First-principles data

Crystal & Symmetry & Case & Theory & Remark & Result \\
\hline
hexagonal Na3Ca3InP4 & P6_3mc, #186 & v_P× (4-fold site), 44-atom supercell & PBEsol0 & doubtful & net spin moment of the cell 0.500 μB; largest spin moment on one atom 0.011 μB \\
orthorhombic Hf5ZrRu6 & Cmmm, #65 & - & DFT-r2SCAN & - & volume 17 Å³ per atom \\